Q: What does HSE06-D3(BJ)//r2SCAN+rVV10 with a ωB97M-V cluster correction give for the etch step (*O)3SiCl + HF(g) → (*O)3SiF + HCl(g) (HF replacing Cl) on hydroxylated α-cristobalite SiO2(101) (4.9 OH/nm², single silanols) (computational cell spanning 1.63 nm² in the surface plane) (remark: r2SCAN+rVV10 missed its lab check on barriers; a higher saddle may lie on the way)?
A: The activation barrier (from the adsorbed state) is 1.93 eV, the transition-state energy (relative to the separated reactants) is 1.25 eV and the reverse barrier (from the adsorbed products) is 2.06 eV.